Calculated properties

| Formula | Space group | Functional | Compression modulus [GPa] |
|---|---|---|---|
| Sr2ZnBi5 | I4mm, #107 | r2SCAN+rVV10 | 26 |
| Ta4NiGa | I422, #97 | DFT (r2SCAN) | 215 |
| PbB2O3F2 | P31m, #157 | DFT (r2SCAN) | 74 |
| UNiGa5 | P4/mmm, #123 | DFT (r2SCAN) | 102 |
| Ti6Sn2Sb | P-62m, #189 | DFT (r2SCAN) | 118 |
| ZnScInTe3 | Cmcm, #63 | r2SCAN+rVV10 | 30 |
| LaAg2GeSi | I4mm, #107 | DFT (r2SCAN) | 92 |
| LaRuPO | P4/nmm, #129 | DFT (r2SCAN) | 114 |